DFT results

We ran r2SCAN+rVV10 on manganese chromium selenide (MnCr3Se8) (R-3m) and found that its relative change in cell parameter a (%) for a relative volume change of 1% is 0.19 and its percent c-axis strain at 1% volumetric strain is 0.61.
We ran DFT-r2SCAN on CaZn5 (P6/mmm) and found that its relative change in cell parameter a (%) for a relative volume change of 1% is 0.38 and its percent c-axis strain at 1% volumetric strain is 0.25.
We ran DFT-r2SCAN on Y2Zn17 intermetallic (R-3m) and found that its relative change in cell parameter a (%) for a relative volume change of 1% is 0.34 and its percent c-axis strain at 1% volumetric strain is 0.33.
We ran DFT-r2SCAN on vanadium dodecaberyllide (VBe12) (I4/mmm) and found that its relative change in cell parameter a (%) for a relative volume change of 1% is 0.32 and its percent c-axis strain at 1% volumetric strain is 0.35.
When Mg2SnS4 (Pnma) is calculated with DFT-r2SCAN, the relative change in cell parameter a (%) for a relative volume change of 1% is 0.39, the Δb/b (%) per 1% ΔV/V is 0.39 and the percent c-axis strain at 1% volumetric strain is 0.23.
When Ag2ZnSiS4 (Pc) is calculated with DFT-r2SCAN, the relative change in cell parameter a (%) for a relative volume change of 1% is 0.25, the Δb/b (%) per 1% ΔV/V is 0.39 and the percent c-axis strain at 1% volumetric strain is 0.34.
When zinc rhodium fluoride (ZnRhF6) (R-3) is calculated with DFT-r2SCAN, the relative change in cell parameter a (%) for a relative volume change of 1% is 0.51 and the percent c-axis strain at 1% volumetric strain is -0.02.
When Ga2Te5 (C2/m) is calculated with r2SCAN+rVV10, the relative change in cell parameter a (%) for a relative volume change of 1% is 0.54, the Δb/b (%) per 1% ΔV/V is 0.08 and the percent c-axis strain at 1% volumetric strain is 0.53.
We ran r2SCAN+rVV10 on barium bismuth oxide (Ba4Bi2O) (I4/mmm) and found that its relative change in cell parameter a (%) for a relative volume change of 1% is 0.30 and its percent c-axis strain at 1% volumetric strain is 0.39.
When erbium manganite (ErMnO3) (Pnma) is calculated with r2SCAN+U, the relative change in cell parameter a (%) for a relative volume change of 1% is 0.39, the Δb/b (%) per 1% ΔV/V is 0.24 and the percent c-axis strain at 1% volumetric strain is 0.36.
We ran DFT-r2SCAN on BaZnSn intermetallic (P63/mmc) and found that its relative change in cell parameter a (%) for a relative volume change of 1% is 0.26 and its percent c-axis strain at 1% volumetric strain is 0.48.
When rutile rhodium(IV) oxide is calculated with DFT-r2SCAN, the relative change in cell parameter a (%) for a relative volume change of 1% is 0.40 and the percent c-axis strain at 1% volumetric strain is 0.20.
We ran DFT-r2SCAN on ordered Mg0.75Hg0.25O (Cmmm) and found that its relative change in cell parameter a (%) for a relative volume change of 1% is 0.33, its Δb/b (%) per 1% ΔV/V is 0.31 and its percent c-axis strain at 1% volumetric strain is 0.36.
We ran r2SCAN+rVV10 on cadmium monosulfide (CdS) (P63mc) and found that its relative change in cell parameter a (%) for a relative volume change of 1% is 0.34 and its percent c-axis strain at 1% volumetric strain is 0.33.
When CuPN2 (I-42d) is calculated with DFT-r2SCAN, the relative change in cell parameter a (%) for a relative volume change of 1% is 0.39 and the percent c-axis strain at 1% volumetric strain is 0.22.
We ran DFT-r2SCAN on AlB2-type molybdenum diboride and found that its relative change in cell parameter a (%) for a relative volume change of 1% is 0.27 and its percent c-axis strain at 1% volumetric strain is 0.46.